CsVO(PO4) (P2_12_12_1) by r2SCAN+U -> 5p-projected electron count per Cs site in the occupied bands 6.0, DOS-weighted average of E − E_VBM over occupied Cs 5p states -7.09 eV, 3d-projected electron count per V site in the occupied bands 3.1, DOS-weighted average of E − E_VBM over occupied V 3d states -3.19 eV, 3p-projected electron count per P site in the occupied bands 1.0, DOS-weighted average of E − E_VBM over occupied P 3p states -6.38 eV